Calculated properties

| Crystal | Symmetry | System | Functional | Remark | Result |
|---|---|---|---|---|---|
| nickel disilicide | Fm-3m | O at a vacancy trap on the Ni sublattice, O next to 2 Si, including the vacancy's formation, O taken from H2O with release of H2, removed Ni referred to the pure element | PBEsol on rescaled r²SCAN geometries | not checked against measurements | heat of solution without zero-point correction 3.00 eV; solution energy including r2SCAN zero-point energy 2.80 eV |
| gaseous MoCp(OH) | - | name: (cyclopentadienyl)(hydroxo)molybdenum | G0W0@ωB97X-D3(BJ)//ωB97X-D3(BJ) | not checked against measurements | binding energy of occupied level 7, counted from the highest, with levels of like energy grouped 13.0 eV; binding energy of occupied level 8, counted from the highest, with levels of like energy grouped 13.2 eV; binding energy of occupied level 9, counted from the highest, with levels of like energy grouped 14.0 eV; binding energy of occupied level 10, counted from the highest, with levels of like energy grouped 16.5 eV; binding energy of occupied level 11, counted from the highest, with levels of like energy grouped 17.7 eV; binding energy of occupied level 12, counted from the highest, with levels of like energy grouped 18.1 eV |
| gallium(III) nitride | P63mc | (10-10) cleavage with In replacing Ga atoms at the fracture plane, wurtzite structure, 1.51 In per nm² or 1 per 4 primitive cells of the plane, neutral cell, cut between atomic planes 1.84 Å apart, with Ga and N outermost on both sides | PBEsol on rescaled r²SCAN geometries | not checked against measurements | W_sep(with In) − W_sep(pure) per In atom for rigid cleavage -0.47 eV; maximum traction under rigid separation (estimated at the r2SCAN peak-traction opening) 35.3 GPa; estimated change in peak cohesive stress (σ_max − σ_max,pure)/σ_max,pure at the r2SCAN peak-traction opening -2.1 % |
| clean (110) facet of NiAl | - | ordered monolayer of the carboxylic acid C12H25NO2 (R-COOH → RCOO* + ½ H2, R = 11-aminoundecyl), 4.33 molecules per nm², 1 per cell | rev-vdW-DF2 | this kind of calculation missed its lab check; such changes were mostly too negative | ΔWF upon coating -2.60 eV |
| amorphous phase of In-Ga-Zn-O with 3:1:1 cation stoichiometry | - | O atom (bonded to 1 In, 1 Ga and 1 Zn; 1.72 Å from the defect) at interstitial H (charge -1; as a hydroxyl; nearest metals Ga at 2.4 Å, In at 2.5 Å, In at 2.6 Å, Ga at 2.9 Å and In at 3.1 Å) | HSE06 on r²SCAN geometries | such values missed their lab check; a learned potential made the glass; it may ionize in a larger cell; metals trap two of the electrons, and in HSE06 such forms are almost never as stable as charge +1; includes a lasting rearrangement of the glass | ¹⁷O C_Q 5.22 MHz |
| Al1 Pd1 | P213 | aluminum self-interstitial | PBEsol | the same calculation in r2SCAN missed its lab check on diffusion in compounds; its lowest form is Al on Pd's site plus Pd interstitial | transition-state energy referenced to the unreconstructed defect 0.11 eV |
| α-quartz germania | - | interstitial copper atom | DD-RSH-CAM | a lower state may be missing; less sure for a partly filled d or f shell; the carriers may be the host's own; a charge may not be stable; the host's gap may be too wide; this method missed its lab check | (+3/+2) level relative to the valence band maximum 0.59 eV |
| reaction Rh(acac)(cod)* → Rh(cod)* + acac* on Rh(100) | - | acac: acetylacetonate, cod: 1,5-cyclooctadiene | harmonic transition-state theory on optB88-vdW//rev-vdW-DF2 | the same calculation in rev-vdW-DF2 missed its lab check on barriers | 200 °C forward rate constant, log10(k/s⁻¹) 8.6; 300 °C forward rate constant, log10(k/s⁻¹) 9.5; 400 °C forward rate constant, log10(k/s⁻¹) 10.1; log10 of the backward rate constant in site⁻¹ s⁻¹ at 300 °C and unit coverages 5.9; log10 of the reaction probability per incident gas molecule at 300 °C 0.0 |